DFT-r2SCAN gives Ba4PBiO (I4mm) a cell parameter a of 5.179 Å, a unit cell dimension c of 18.37 Å, a ρ of 5.426 g/cm³, a nearest-neighbor distance averaged over all atoms of 2.904 Å and a closest atom–atom distance of 2.535 Å. DFT-HSE06 gives a mercury substitutional on zinc in ZnBi2MnO6 (R3) (site fraction 1/4) a cell parameter a of 5.603 Å, a unit cell dimension c of 13.84 Å, a mean dopant–neighbour distance over the 6 closest atoms of 2.320 Å and a volumetric strain based on volume per atom of 3.356 %. DFT-HSE06 predicts that Ag2In2GeO6 (C2/m) has a cell parameter a of 5.432 Å, a b lattice parameter of 9.480 Å, a unit cell dimension c of 6.344 Å, a ρ of 6.316 g/cm³, a nearest-neighbor distance averaged over all atoms of 1.992 Å and a lattice parameter β (conventional cell) of 98.77 degrees. DFT-r2SCAN gives C substituting for N (site 4 of 5) in Sc3GaAlN5 (R3m) (1 in 20) a cell parameter a of 3.112 Å, a unit cell dimension c of 37.49 Å, a mean dopant–neighbour distance over the 6 closest atoms of 2.179 Å and a volumetric strain based on volume per atom of 0.672 %. DFT-r2SCAN predicts that Fe3PdNi4 (Pmma) has a cell parameter a of 8.275 Å, a b lattice parameter of 5.122 Å and a unit cell dimension c of 4.393 Å. DFT-r2SCAN predicts that a chromium substitutional on silicon in C54 titanium disilicide (Fddd) (site fraction 1/24) has a cell parameter a of 4.781 Å, a b lattice parameter of 8.199 Å, a unit cell dimension c of 8.557 Å, a mean dopant–neighbour distance over the 10 closest atoms of 2.631 Å and a volumetric strain based on volume per atom of 0.146 %. DFT-r2SCAN gives a gallium substitutional on mercury in Ag2HgGeS2Se2 (C2) (site fraction 1/4) a cell parameter a of 13.22 Å, a b lattice parameter of 5.708 Å, a unit cell dimension c of 5.736 Å, a mean dopant–neighbour distance over the 4 closest atoms of 2.420 Å and a volumetric strain based on volume per atom of -0.644 %. DFT-r2SCAN predicts that Mg2Cu3Ga (P63/mmc) has a cell parameter a of 5.053 Å and a unit cell dimension c of 7.871 Å. DFT-r2SCAN predicts that Ga2Al5N7 (C2/m) has a cell parameter a of 9.152 Å, a b lattice parameter of 4.090 Å, a unit cell dimension c of 6.476 Å and a lattice parameter β (conventional cell) of 98.10 degrees. DFT-r2SCAN gives an yttrium substitutional on tin (site 1 of 2) in iron distannide (Fmmm) (site fraction 1/24) a cell parameter a of 5.324 Å, a b lattice parameter of 9.293 Å, a unit cell dimension c of 9.429 Å, a mean dopant–neighbour distance over the 15 closest atoms of 3.222 Å and a volumetric strain based on volume per atom of 1.038 %. DFT-PBEsol gives a (001) surface slab of MgZrSb (~7 Å thick, indexed on the ordered crystal's axes) a cell parameter a of 4.314 Å, a nearest-neighbor distance averaged over all atoms of 3.051 Å and a thickness excluding van der Waals radii of 4.522 Å. DFT-PBEsol predicts that an indium substitutional on gallium in ScCu9Ga2 (R-3m) (site fraction 1/8) has a cell parameter a of 4.832 Å, a unit cell dimension c of 23.57 Å, a mean dopant–neighbour distance over the 16 closest atoms of 2.919 Å and a volumetric strain based on volume per atom of 0.746 %.